Computed values

| Compound | Case | Theory | Remark | Result |
|---|---|---|---|---|
| clean MgO(100) slab | surface Mg atom (bonded to H and 5 O; level with the adsorbate-free surface's top heavy atom; one of 2 alike) beside intact adsorbed SiH3(NMe2), adsorbed at a surface density of 0.71 × 10¹⁴ per cm² | r2SCAN ΔSCF on r2SCAN+rVV10 geometries | its lab check passed, but had no case like this; its calibration, in a metal, may not carry over | E_B(Mg 2p3/2) (adsorbate-free surface E_vac = 0, calibrated to one experimental line) 53.68 eV |
| TiN(111) with NH adsorbed at 100% of the lattice positions that the next N atoms would occupy | Mg atom (in C5H5Mg; bonded to 5 C, and to 3 N of the surface) of the adsorbed product of the step N-H* + MgCp2 → N-Mg(C5H5)* + CpH, adsorbed at a surface density of 1.08 × 10¹⁴ per cm² | PBEsol ΔSCF on r2SCAN+rVV10 geometries | its lab check passed, but had no case like this; an idealized termination; its calibration, in a metal, may not carry over; the product may have lower forms | Mg 2p3/2 core-level binding energy (CLBE, Fermi-level reference, aligned to one measured peak) 50.20 eV |